With r²SCAN, we obtain for Sn₃Si₃Ge₈ (Cm) a Sn–neighbour distance averaged over the 4 closest atoms of 2.615 angstrom and a Si–neighbour distance averaged over the 4 closest atoms of 2.445 angstrom.
Calculations on Sn₃Si₃C₄Ge₂ (Cm) with r²SCAN yield a Sn–neighbour distance averaged over the 4 closest atoms of 2.348 angstrom.
With PBEsol, we obtain for SnGeSe2Te2 (P1) a Sn–neighbour distance averaged over the 4 closest atoms of 2.670 angstrom.
With r²SCAN, we obtain for SnHgMg₂S₃Te (Imm2) a Sn–neighbour distance averaged over the 4 closest atoms of 2.839 angstrom.
With r²SCAN, we obtain for Ni6Au2SnPb11 (Pm) a Sn–neighbour distance averaged over the 4 closest atoms of 2.704 angstrom and a Pb–neighbour distance averaged over the 4 closest atoms of 2.814 angstrom.
Calculations on Cu4CoSn2S7 (C2) with r²SCAN (remark: not the ground state) yield a Sn–neighbour distance averaged over the 4 closest atoms of 2.452 angstrom.
Calculations on Zn₄SnGeSi₂As₈ (P1) with r²SCAN yield a Sn–neighbour distance averaged over the 4 closest atoms of 2.594 angstrom.
With HSE06, we obtain for SnGe₃RuP₄ (P1) a Sn–neighbour distance averaged over the 4 closest atoms of 2.485 angstrom.
With HSE06, we obtain for Sn₃SiGe₄C₈ (Fmm2) a Sn–neighbour distance averaged over the 4 closest atoms of 2.141 angstrom.
With PBEsol, we obtain for SnGeSe₄ (P1) a Sn–neighbour distance averaged over the 4 closest atoms of 2.552 angstrom.
With r²SCAN, we obtain for intermetallic Ni₆Au₂Sn₉Pb₃ (Pm) a Sn–neighbour distance averaged over the 4 closest atoms of 2.706 angstrom and a Pb–neighbour distance averaged over the 4 closest atoms of 2.768 angstrom.
Calculations on Zn₄SnPbGe₂As₈ (C2) with PBEsol yield a Sn–neighbour distance averaged over the 4 closest atoms of 2.619 angstrom and a Pb–neighbour distance averaged over the 4 closest atoms of 2.684 angstrom.
Calculations on SnCSi₆ (I2₁2₁2₁) with r²SCAN yield a Sn–neighbour distance averaged over the 4 closest atoms of 2.546 angstrom.
Calculations on Pt₂SnGeSe₂ (P2₁) with HSE06 yield a Sn–neighbour distance averaged over the 4 closest atoms of 2.601 angstrom and a Ge–neighbour distance averaged over the 4 closest atoms of 2.509 angstrom.
With r²SCAN, we obtain for Be₂Cd₂SnPb₃As₈ (C2) a Sn–neighbour distance averaged over the 4 closest atoms of 2.627 angstrom and a Pb–neighbour distance averaged over the 4 closest atoms of 2.733 angstrom.